Calculated properties

Crystal & Symmetry & System & Functional & Remark & Result \\
\hline
MoCo$_{4}$Al$_{5}$ & P4/mmm & (100) biaxial strain, ε = -1% & PBEsol & - & density of electronic states g(E) within roughly 0.2 eV on either side of the Fermi level 0.634 states/eV per atom; total energy per atom referenced to zero strain 1.653 meV atom⁻¹; mean in-plane stress σ$_{∥}$ (positive = tensile) -2.260 GPa \\
Sr$_{2}$Zn$_{2}$InGa$_{5}$ & C2 & - & HSE06 & - & density of electronic states g(E) within roughly 0.2 eV on either side of the Fermi level 0.250 states/eV per atom \\
La$_{2}$OsRu$_{2}$Ni & C2/m & - & optB88-vdW & - & density of electronic states g(E) within roughly 0.2 eV on either side of the Fermi level 0.705 states/eV per atom \\
Ti$_{5}$Ru$_{3}$ & P4/mmm & (100) biaxial strain, ε = +0.8% & HSE06 & - & density of electronic states g(E) within roughly 0.2 eV on either side of the Fermi level 0.518 states/eV per atom \\
PdAuAg$_{2}$ & P-3m1 & - & TM & - & density of electronic states g(E) within roughly 0.2 eV on either side of the Fermi level 0.313 states/eV per atom; ⟨v$_{F}$⟩ 7.377 10⁵ m/s \\
Ga$_{4}$AlN$_{2}$As$_{3}$ & R3m & (0001) biaxial strain, ε = +1% & r2SCAN & - & density of electronic states g(E) within roughly 0.2 eV on either side of the Fermi level 0.062 states/eV per atom; total energy per atom referenced to zero strain 2.098 meV atom⁻¹; mean in-plane stress σ$_{∥}$ (positive = tensile) 1.889 GPa \\
PdNi$_{3}$Au$_{3}$In$_{3}$ & P3m1 & (0001) biaxial strain, ε = -2.4% & WC & - & density of electronic states g(E) within roughly 0.2 eV on either side of the Fermi level 0.509 states/eV per atom \\
Cr4RuIr4 & Imm2 & - & LDA (VWN) & doubtful: the average over energy may be far from the value at the Fermi level itself, and can even change the other way & density of electronic states g(E) within roughly 0.2 eV on either side of the Fermi level 1.192 states/eV per atom \\
V$_{3}$Zn & Pm-3m & - & WC & - & density of electronic states g(E) within roughly 0.2 eV on either side of the Fermi level 1.479 states/eV per atom; ⟨v$_{F}$⟩ 2.417 10⁵ m/s; spin polarization ratio near the Fermi energy -4.78 %; largest atomic spin magnetic moment 0.219 μ_B \\
hexagonal Cr$_{2}$N & - & ε_[1-100] = +1%, uniaxial & WC & - & density of electronic states g(E) within roughly 0.2 eV on either side of the Fermi level 1.024 states/eV per atom \\
LaCu & P6$_{3}$/mmc & - & HSE06 & - & density of electronic states g(E) within roughly 0.2 eV on either side of the Fermi level 1.080 states/eV per atom \\
TaPt2Cu & P4/mmm & - & PBEsol+SOC & - & density of electronic states g(E) within roughly 0.2 eV on either side of the Fermi level 0.582 states/eV per atom; ⟨v$_{F}$⟩ 4.691 10⁵ m/s \\